First-principles data

## amorphous InGaZnO4 of low density (5.53 g/cm³), O atom (neighbours Zn at 1.96 Å (which has 4 O), In at 2.05 Å (6 O), In at 2.07 Å (6 O)), defect-free, quenched sample 8, 1 eV broadening, energy scale calibrated to ZnO's measured peak
LAK with a full core hole on r2SCAN geometries results
remark: not checked against measurements; a learned potential made the glass
peak cross-section of the O K-edge absorption (1st of 3 peaks): 1.00 Mb
peak cross-section of the O K-edge absorption (2nd of 3 peaks): 0.75 Mb
peak cross-section of the O K-edge absorption (3rd of 3 peaks): 0.63 Mb